Computed values

| Compound | Space group | Case | Method | Result |
|---|---|---|---|---|
| Zr<sub>2</sub>N<sub>2</sub>O | I4/mmm | neutral N<sub>i</sub> defect, 25-atom host supercell | r2SCAN+D3(BJ)-ATM | theoretical widest gap near the Fermi level 1.293 eV; theoretical gap between filled and empty levels 1.293 eV |
| Sn<sub>5</sub>Se<sub>5</sub>S | C2/m | (010) slab, 8.7 Å thick layer | HSE06 | density of states within about 0.2 eV of the Fermi level 0.246 states/eV per atom |